Calculated properties

Q: What does r2SCAN+rVV10 give for polar orthorhombic (Pca21) HfO₂ with K on 6.25% of the cation sites and compensating vacancies on 4.69% of the O sites (stress-free, one quasi-random Hf30K2O61 cell) (remark: not checked against measurements; the polar phase is strongly distorted)?
A: The mean electronic dielectric constant is 4.59.

Task: estimate the r2SCAN+rVV10//rev-vdW-DF2 result for TaNI₃* → TaI₃* + N* on ε-TaN(101̄1) (N-terminated) (remark: this method puts whole depositions too far uphill).
Answer: ΔE of reaction with adsorbates at infinite separation 0.65 eV

Task: estimate the HSE result for a F–C defect pair (FO–CO) in α-Al₂O₃ in R3̄c, rhombohedral (charge +1, spin 1, about C1 symmetry, nucleus: Al with 4 O at 1.80 to 1.91 Å, 1 F at 1.97 Å and 1 C at 2.09 Å, 2.09 Å from the atom with the most spin) (remark: the ground state is unsure; the isotropic part lacks core polarization).
Answer: smallest-magnitude principal value of the ²⁷Al hyperfine tensor 36.9 MHz, principal ²⁷Al hyperfine coupling of second-largest magnitude 37.2 MHz and largest-magnitude principal component of A(²⁷Al) 59.0 MHz

Task: estimate the rev-vdW-DF2//r2SCAN+rVV10 result for the reaction Ta(NMe2)5 → Ta(NMe2)4* + NMe2* (dissociative adsorption) on unpassivated Pt(111) surface (1.07 nm² cell) (remark: r2SCAN+rVV10 missed its lab check on barriers; a higher saddle may lie on the way; crowded by its periodic images; its electronic state is in doubt; the saddle covers only a later part of the step; the saddle covers only part of the step; the saddle may be that of another motion).
Answer: reverse activation barrier, largest minimum-to-saddle rise 0.22 eV

Task: estimate the r²SCAN result for La interstitial in a-La₂Si₂O₇ (charge +2, Fermi level at mid-gap, mean over cells' lowest sites) (remark: not checked against measurements; a learned potential made the glass; charge or spin leaves the guest in some cells).
Answer: solution energy with bulk lanthanum as the reference state -3.17 eV and dissolution energy with respect to a free La atom -7.09 eV

Q: What does GGA-PBEsol give for the band of the rock of CH3 bonded to Si (the highest in wavenumber of 3 such; 3 modes per cell) at the reacting site before the step O-SiMe3* + SiH(NMe2)3 → O-SiH(NMe2)2* + SiMe3(NMe2) (earlier: SiMe3(NMe2) binds at O-H and loses NMe2 as HNMe2) on low-cristobalite SiO₂(101) (single-silanol coverage: 4.9 nm⁻²) (1.6 nm² cell) (remark: not checked against measurements; rough, from few k-points)?
A: The infrared band strength per cell, summed over the two in-plane axes is 380 km/mol.

Q: What does binary-encounter-Bethe (BEB) theory on Hartree-Fock orbitals with an ωB97M-V threshold give for gaseous GaFBr (name: bromofluorogallium) (remark: this method missed its lab check)?
A: The maximum total electron-impact ionization cross section is 7.43 Å².

Q: What does RPBE on rescaled r2SCAN geometries give for an extra F atom in amorphous Ta50Si20N30 (in one cell, at the highest saddle of the easiest endless path, with nearby atoms Ta 2.11, Ta 2.17, N 2.31, N 2.37, Ta 2.40, Ta 2.48, Ta 2.65 Å away, without zero-point energy) (remark: not checked against measurements; for H in metallic glasses such barriers are mostly above the measured ones; a learned potential made the glass)?
A: The activation energy for permeation per atom relative to F₂ gas is -0.74 eV.

Q: What does PBEsol on r2SCAN geometries give for Rhᵢ diffusion in titanium silicide TiSi in Pnma, orthorhombic (axes b < c < a) (remark: not checked against measurements)?
A: The diffusion barrier along [010] is 1.43 eV, the migration barrier in all three dimensions is 1.59 eV and the formation energy of the highest transition state for Rh migration, referenced to bulk Rh is 4.09 eV.

Task: estimate the optB88-vdW//rev-vdW-DF2 result for the reaction Al(CH3)2Cl* → Al(CH3)Cl* + CH3* on Al-terminated γ-TiAl(110) precovered with 17.5 F per nm² (1.37 nm² cell) (remark: the same calculation in rev-vdW-DF2 missed its lab check on clean surfaces' barriers; the surface itself rearranges; the layer has a lower arrangement that the search missed; the barrier may be too high, as the path starts above the reactants' lowest state; the search may have missed a lower arrangement of the layer; may include a further rebuilding of the surface; DFT didn't follow the whole path).
Answer: forward barrier E_a,fwd, referenced to the adsorbed reactant 1.29 eV

Task: estimate the DD-PBE0 on HSE06 geometries result for a substitutional Ni impurity at the Si site (NiSi) in sinoite (Si₂N₂O) (charge +1, spin 5/2, about C1 symmetry, nucleus: Ni with 1 O at 1.75 Å and 3 N at 1.85 to 1.89 Å, part of the defect and with the most spin) (remark: transition-metal guests' couplings missed their lab check; the orbital term is left out, and may be large).
Answer: dipolar hyperfine parameter T for ⁶¹Ni (A_∥ = A_iso + 2T) -4.11 MHz

Q: What does LC-ωPBE-D3(BJ)/SMD//B3LYP-D4 give for the reaction Si(CH₃)₃-NHSiH₃ + HO₂⁻ (aq, Si-N cleavage, anion O-O bond kept, SiCN cluster model) (3 further explicit waters, etchant at 1 mol/L, direct path with no adduct) (remark: this method missed its lab check; ωB97M-V's Si-N barriers are far below those from measured etch rates)?
A: The Gibbs free energy barrier at 25 °C (largest rise from the reactants or any preceding minimum) is 87.6 kJ/mol and the log10 of the pseudo-first-order Eyring rate constant per bond in s⁻¹ at 25 °C and 1 mol/L etchant is -2.5.

Task: estimate the r²SCAN result for W at the Σ9 symmetric tilt GB in fcc Rh with boundary plane (114) and tilt axis [11̄0] (substituting for Rh, 3.26 solute atoms per nm²).
Answer: nearest-neighbour W–Rh spacing (minimum) 2.54 Å, d_min(W-W) 2.69 Å, Bader charge of the W solute 0.99 e and change in grain boundary normal expansion with respect to the clean boundary 0.06 Å

Task: estimate the HSE result for a F–B defect pair (Fᵢ–B_{Ga}) in gallium nitride GaN (charge 0, spin 1/2, about Cs symmetry, nucleus: Ga with 4 N at 1.90 to 1.96 Å, 4.41 Å from the atom with the most spin, mean of 2 alike) (remark: the isotropic part lacks core polarization).
Answer: principal value of A(⁶⁹Ga) closest to zero 18.5 MHz, intermediate-magnitude principal value of the ⁶⁹Ga hyperfine tensor 18.5 MHz and gallium-69 hyperfine parameter along the principal axis of strongest coupling 28.3 MHz

Task: estimate the RPBE//rev-vdW-DF2 result for the conversion of adsorbed N₂H₄ and adsorbed bromine into adsorbed NH₂NH and adsorbed HBr on Hf/N-terminated HfN(100) (remark: freeing the products takes more than this barrier; the path's real top is probably higher; probably too high; only an estimate, as no saddle converged; a reactant or product has no intact minimum).
Answer: E_a relative to separately adsorbed reactants 1.76 eV

Task: estimate the r2SCAN molecular dynamics result for a lattice S atom given an initial recoil energy in tungsten sulfide WS₂ (2H polytype, bonded to 3 W, 150-atom cell at 0 K, at r2SCAN+rVV10's lattice, kicked along [-0.11 -0.89 1 -0.55], 104° from pointing at a bonded neighbour, on a line that passes 1.1 Å from the S atom 4.7 Å ahead) (remark: not checked against measurements; from the kinematics of one head-on collision with a free atom).
Answer: E_min of H ions to transfer E_d (any surviving defect) 127 eV, E_min of He ions to transfer E_d (any surviving defect) 38.0 eV, E_min of B ions to transfer E_d (any surviving defect) 19.9 eV, E_min of F ions to transfer E_d (any surviving defect) 16.1 eV, E_min of Ar ions to transfer E_d (any surviving defect) 15.2 eV and E_min of As ions to transfer E_d (any surviving defect) 17.9 eV

Task: estimate the PBEsol (partly with r2SCAN force constants) + T-matrix and Boltzmann transport result for a substitutional K impurity at the Ga site (KGa) in β-Ga₂O₃ in C2/m, monoclinic (octahedral Ga site, charge -2, no free-carrier scattering, 1e20 defects/cm³, 300 K, relaxation-time approximation) (remark: the same calculation in r2SCAN missed its lab check on dopants that give free carriers; the defect's scattering is probably a little low).
Answer: upper cutoff frequency for 50% of the cumulative phonon thermal conductivity 2.0 THz and phonon mean free path Λ corresponding to a normalized cumulative thermal conductivity of 50% 67 nm

Q: What does r2SCAN+rVV10 give for the band of the bend of SiH bonded to four Mo (the higher in wavenumber of 2 such; one mode per cell) at the reacting site before the step SiH2* → SiH* + H* (earlier: SiH4 dissociates at its bond to H, then the fragment gives H to the face) on Mo(110) (clean) (1.1 nm² cell) (remark: not checked against measurements)?
A: The surface-normal component of the infrared intensity per cell is 2.5 km/mol.

Q: What does HSE give for a substitutional Er impurity at the Y site (ErY) in yttrium aluminum nitride YAl₃N₄ in Cm, monoclinic (an ordered alloy)?
A: The maximum stable charge state, q_max is 1 e and the lowest value of q among the stable charge states is 0.00 e.

Q: What does RPBE//rev-vdW-DF2 give for the Ni(CH₂CHCH₂)₂* → Ni(CH₂CHCH₂)(CH₂CHCH)* + H* step on Ni-terminated δ-Ni₂Si(100), indexed with b < a < c, at an Cl precoverage of 5.7 nm⁻² (1.05 nm² cell) (remark: it binds differently on the clean surface)?
A: The E_TS(covered) − E_TS(clean), both relative to the gas phase is 2.33 eV.

Task: estimate the optB88-vdW//rev-vdW-DF2 result for the reaction Ti(CH3)2Cp2(g) + 2/3 Si3H8(g) → TiSi2(s) + 2 CpH(g) + 1/2 C2H4(g) + 5/3 H2(g) + CH4(g) (remark: this method missed its lab check, putting depositions too far uphill).
Answer: ΔE_rxn (electronic) 0.01 eV, Gibbs free energy of reaction at 200 °C and 1 bar partial pressure of each gas -2.10 eV, Gibbs free energy of reaction at 300 °C and 1 bar partial pressure of each gas -2.53 eV and Gibbs free energy of reaction at 400 °C and 1 bar partial pressure of each gas -2.95 eV

Q: What does r2SCAN+rVV10 give for a short-circuited Ru(0001)/wurtzite AlN(0001)/Ru(0001) capacitor (8 cation planes thick, hcp Ru strained to fit the film, abrupt single-domain model, with 1 N added for each outermost cation at its top interface, polarized toward the top interface) (remark: not checked against measurements)?
A: The normal component of the zero-field polarization for the geometry of the film's central layers, measured from the centrosymmetric layered hexagonal structure is 135.3 μC cm⁻², the electric displacement at the centre of the film is 135.5 μC cm⁻², the out-of-plane strain ε_33 at the film's midplane (reference: bulk at the same in-plane lattice) is 0.0 % and the avg. out-of-plane polar cation–anion offset (bulk) is 0.59 Å.

Q: What does RPBE give for Li at the coincidence interface of Cu(111) with N-terminated TiN(111) (one solute atom per 0.66 nm², matched at 4:3 surface cells, rotated by 30°, TiN strained by -2.4% and -2.4%) (remark: not checked against measurements; an idealized interface, with no sites tried inside the TiN)?
A: The segregation energy at the most stable site, relative to a substitutional site in bulk Cu (negative = favorable segregation) is -1.10 eV.

Task: estimate the HSE06 (partly with r2SCAN force constants) + T-matrix and Boltzmann transport result for Pb on C's site in 3C-SiC in F-43m (charge +3, 3 unpaired electrons, no free-carrier scattering, 1e20 defects/cm³) (remark: the same calculation in r2SCAN missed its lab check on dopants that give free carriers; the defect's scattering is probably a little low; leaves out scattering by the defect's spin or reorientation; from a small supercell, whose images affect the defect strongly).
Answer: LTC at 300 K with the defect modelled solely by changes in interatomic force constants 256 W/(m K)